Calculated properties

r2SCAN+rVV10 run on single aluminum adatom on a suspended pristine graphene membrane, where the atom settles on the sheet (remark: the spin state depends on the k-mesh) finished: Hirshfeld magnetic moment of Al = 0.00 μB, total magnetic moment = 0 μB
r2SCAN+rVV10 run on one Al atom on free-standing monolayer 1T-ZrS2 with one S vacancy in the upper face, where it lands from above (remark: the spin state depends on the k-mesh) finished: Hirshfeld magnetic moment of Al = 0.41 μB, total magnetic moment = 1 μB